Ca2BiO2(AsO4) (space group Cmc21)
functional: strained cells' levels (r²SCAN, without spin-orbit coupling)
electron deformation potential: 2.2 eV

BiRhSr (space group Pnma)
functional: r²SCAN+rVV10
shear modulus of elasticity: 26 GPa
Young's modulus of elasticity: 68 GPa

LuPrO3 perovskite
functional: r2SCAN
remark: 4f moments left out
net magnetization: 0.00 μB per atom

SrRh3As2 (space group C2/m)
functional: r2SCAN
majority-minus-minority spin polarisation of the current: 0.00 %
minimum plasma frequency over all directions: 1.38 eV
largest plasma energy ħω_p along any direction: 3.06 eV
product of bulk resistivity and electron mean free path: 28.4 10⁻¹⁶ Ω m²
minimum ρλ over the transport axes: 16.3 10⁻¹⁶ Ω m²
ρ × λ (worst-case axis): 71.3 10⁻¹⁶ Ω m²

Ca2BeN2 (space group I4/mmm)
functional: r2SCAN
mass density: 2.69 g cm⁻³
formation energy with respect to competing phases: -31 meV per atom
atomisation energy per atom: 4.65 eV/atom

Sn2Mg6La (space group P4/mmm)
functional: r2SCAN
shear modulus of elasticity: 25 GPa
Young's modulus of elasticity: 63 GPa

MgScO(BO3) (space group Pnma)
functional: r2SCAN
r2SCAN-calculated ε_inf: 3.28

monoclinic FeAsO4 (space group P21/c)
functional: Meep, on r²SCAN with the gap of HSE06
WGP extinction ratio at λ = 365 nm: 0.0 dB
wire-grid pass-axis transmission (365 nm): 96 %

CaGeN (space group P4/nmm)
functional: r2SCAN
mean atomic volume: 15.9 Å3/atom

polar orthorhombic ZrO2
functional: G₀W₀@r²SCAN
theoretical lowest direct QP bandgap (G0W0, before subtracting the exciton binding energy): 5.97 eV

Tl2GeO3 (space group Cmc21)
functional: r2SCAN
net magnetization: 0.00 μB per atom

antiperovskite InTi3N
functional: r2SCAN
compression modulus: 154 GPa

Pd2LaTe2 (space group Pnma)
functional: r2SCAN
hyperbolic window width ΔE: 0.11 eV
chroma C*: 1.1
CIELAB L*: 71
a* (+ red, − green): -1
b* component in CIE L*a*b* color space: 0.0
smallest eigenvalue of the plasma frequency tensor: 1.19 eV

HgCu2SiTe2Se2 (space group Fmm2)
functional: r2SCAN
mean atomic volume: 25.3 Å3/atom

chalcopyrite ZnSiAs2
functional: r²SCANh
net magnetization: 0.00 μB per atom

CrSrF4 (space group I4/mcm)
functional: HSE06
remark: without scattering by spins
κ_ph(300 K) along a from HSE06 Boltzmann transport calculations: 3.46 W m⁻¹ K⁻¹
κ_ph,b (300 K, HSE06 BTE): 3.46 W m⁻¹ K⁻¹
lattice part of the thermal conductivity parallel to c at 300 K (Boltzmann transport theory, HSE06 hybrid DFT): 3.91 W m⁻¹ K⁻¹
average isotopically pure lattice thermal conductivity at 300 K (BTE, HSE06): 3.61 W m⁻¹ K⁻¹
phonon thermal conductivity in the direction of highest conductivity at 300 K from HSE06 Boltzmann transport calculations: 3.91 W m⁻¹ K⁻¹

W2RbO6 (space group R3m)
functional: r2SCAN
mean atomic volume: 15.2 Å3/atom

VHfCl6 (space group P-31c)
functional: r²SCAN+U+rVV10
theoretical direct gap E_g^dir: 2.41 eV

TiSc2O5 (space group Cmc21)
functional: HSE06
phonon thermal conductivity in the direction of highest conductivity at 300 K from HSE06 Boltzmann transport calculations: 9.94 W m⁻¹ K⁻¹
HSE06 gain in phonon thermal conductivity at 300 K on removing isotope scattering: 0.13 %

ZrTe5 (space group Cmcm)
functional: r²SCAN+D4
visible light transmittance of a film 10 nm thick: 49 %
hyperbolic window width ΔE: 0.00 eV
chroma C*: 10
CIELAB L*: 70
a* (+ red, − green): 6
b* component in CIE L*a*b* color space: 8

Li3PrS3 (space group R-3)
functional: r2SCAN
high-frequency dielectric constant ε_∞: 4.50
lowest zone-center optical phonon frequency: 89 1/cm
wavenumber of the highest vibrational mode at the Brillouin zone center with TO–LO splitting: 448 1/cm
mean polar phonon frequency: 188 1/cm

Ga4AsP3 (space group P-43m)
functional: r2SCAN
mean atomic volume: 20.9 Å3/atom

MoPr2B2O9 (space group P-1)
functional: r²SCAN+rVV10
shear modulus of elasticity: 38 GPa
Young's modulus of elasticity: 101 GPa

Lu2GeI2 (space group R-3m)
functional: G₀W₀@r²SCAN (with r²SCAN's spin-orbit coupling added)
theoretical direct bandgap E_g,dir (G0W0 with SOC): 1.32 eV
theoretical energy of the minimum direct gap above E_g in G₀W₀ with SO coupling: 0.55 eV